Formula; Symmetry; System; Theory; Result
cesium scandium selenide CsSc4Se6; P2/m; -; r2SCAN; "surface energy of the most stable facet and termination 0.18 J/m²; work function ϕ of the energetically favoured termination of the easiest-to-form crystal face 0.89 eV"
Ti3Re23Si3; Cm; element: Si; r2SCAN; "surface energy of the most stable facet and termination 2.32 J/m²; work function ϕ of the energetically favoured termination of the easiest-to-form crystal face 4.60 eV; plan-view Si share of the lowest-surface-energy plane 67 %"
niobium iridium boride Nb7Ir2B10; Cmmm; element: Ir; r2SCAN; surface energy of the most stable facet and termination 2.91 J/m²
potassium zirconium selenide KZr6Se8; P-3; -; r2SCAN; surface energy of the most stable facet and termination 0.40 J/m²
Ca5Si4B30; Cmmm; -; r2SCAN; "surface energy of the most stable facet and termination 1.36 J/m²; plan-view Si share of the lowest-surface-energy plane 93 %"
As25 Ba1 S10 Sc35; Pmm2; -; r2SCAN; surface energy of the most stable facet and termination 0.70 J/m²
B5 Sc3 Si1; Cmcm; element: Si; r2SCAN; "surface energy of the most stable facet and termination 0.47 J/m²; work function ϕ of the energetically favoured termination of the easiest-to-form crystal face 5.17 eV; plan-view Si share of the lowest-surface-energy plane 93 %"
Fe2CoAl8; C2/m; -; r2SCAN; "surface energy of the most stable facet and termination 1.24 J/m²; plan-view Al share of the lowest-surface-energy plane 81 %"
BaY4Ga5; Pmma; -; r2SCAN+rVV10; "surface energy of the most stable facet and termination 0.26 J/m²; work function ϕ of the energetically favoured termination of the easiest-to-form crystal face 2.07 eV"
C14 W2Co3Si; -; element: Si; r2SCAN; surface energy of the most stable facet and termination 2.54 J/m²
C1 Nb2 Te3 Y3; P4/mmm; -; r2SCAN+rVV10; "surface energy of the most stable facet and termination 0.40 J/m²; work function ϕ of the energetically favoured termination of the easiest-to-form crystal face 3.31 eV"
CsTa4Ru7Ge2As4; I-4m2; -; r2SCAN+rVV10; "surface energy of the most stable facet and termination 0.26 J/m²; work function ϕ of the energetically favoured termination of the easiest-to-form crystal face 1.76 eV"